Computed values

Crystal	System	Theory	Remark	C_Q(⁷¹Ga) [MHz]	Electric field gradient asymmetry parameter
amorphous oxide of In and Ga in the atomic ratio 1:5	Ga atom (bonded to 5 O; 2.50 Å from the defect) at interstitial H (charge -1; as a hydroxyl; nearest metals Ga at 2.5 Å, Ga at 2.5 Å, Ga at 2.6 Å, Ga at 2.6 Å and Ga at 3.0 Å)	r2SCAN	such values missed their lab check; a learned potential made the glass; metals trap two of the electrons, and in HSE06 such forms are almost never as stable as charge +1	18.6	0.36